We ran r2SCAN+U on the (0001) surface of NiAl2GeO6 (space group R3) (remark: may be polar) and found that its E_surf is 1.76 J/m2.
When a (20-25)-oriented surface of Pd6La2Si (space group No. 166) is calculated with r2SCAN (remark: perhaps lowered by a distortion), the E_surf is 1.24 J/m2.
When a (111)-oriented surface of FeThGe2 (space group No. 11) is calculated with r2SCAN, the E_surf is 1.14 J/m2.
When a (20-23)-oriented surface of AuBaGe (space group No. 194) is calculated with r2SCAN, the E_surf is 0.69 J/m2.